monoclinic zirconium oxide [#14], complex formed by an Al substitutional on Zr and a Ga substitutional on Zr (AlZr–GaZr), charge -1, spin 1/2, about C1 symmetry, nucleus: Zr with 7 O at 2.05 to 2.28 Å, 3.44 Å from the atom with the most spin | DD-PBE0 on HSE06 geometries (remark: this charge is never the stable one; the isotropic part is numerically unsure by about 3 MHz; the isotropic part lacks core polarization) | isotropic ⁹¹Zr hyperfine coupling a: 2.22 MHz
ordered Hf0.5Zr0.5O2 [#7], complex formed by a Ga substitutional on Hf and a vacancy on the O sublattice (GaHf–VO), polar orthorhombic phase, Hf and Zr in alternate (001) planes, charge -2, spin 1/2, on the O site with 2 Hf and 1 Zr at a mean 2.11 Å, about C1 symmetry, nucleus: Zr with 7 O at 2.05 to 2.30 Å, with the most spin | DD-PBE0 on HSE06 geometries (remark: hardly checked against measurements for such a metal; much of the isotropic part may be the PAW potential's error; the isotropic part is numerically unsure by about 3 MHz; the orbital term is left out, and may be large; the isotropic part lacks core polarization) | isotropic ⁹¹Zr hyperfine coupling a: 36.9 MHz